First-principles data

trigonal Ti7Au2N6 (#164), (0001) slab / DFT (r2SCAN) / workfunction: 4.3 eV
trigonal Sn2Nb4C3 (#164) / r2SCAN+rVV10 / mean atomic volume: 15 Å3/atom
Mn6Ni5CuAl4 (R3m) / DFT (r2SCAN) / formation energy from the elements: -0.4 eV atom⁻¹
tetragonal BiRu4Zr3 (#123), (1 0 0) slab / RPBE (remark: on the ZrRu side of (100), next to Ru and Zr) / ΔE‡(N2* dissociation, RPBE): 0.86 eV / RPBE transition-state energy for N2 dissociation: -0.02 eV / DFT-RPBE energy of side-by-side N2 dissociation products: -1.86 eV
cubic Zn4B6O13 (#217) / r2SCAN+rVV10 / modulus of elasticity in shear: 94 GPa / Young's modulus E: 244 GPa
triclinic SnTiPbO6 (#2) / r2SCAN+rVV10 / formation energy from the elements: -2.1 eV atom⁻¹
orthorhombic Bi2Sr4Se (#55) / DFT (r2SCAN) / density: 5.13 g cm⁻³ / formation energy with respect to competing phases: 85 meV per atom / cohesive energy: 3.43 eV atom⁻¹
tetragonal Fe4BAs2 (#140), transition: Curie / r2SCAN linear response / TC^MFA (linear response): 1911 K / θCW (linear response): 1911 K / magnon bandwidth from linear-response theory: 934 meV